- Fe₃GaGe₂ (#191), neutral germanium-site vacancy, 36-atom cell: PBEsol density of electronic states g(E) within roughly 0.4 eV on either side of the Fermi level 0.602 states/eV per atom, spin polarization near the Fermi level -46.39 %, net spin magnetic moment per cell 28.38 Bohr magnetons, highest spin moment of any atom 1.752 Bohr magnetons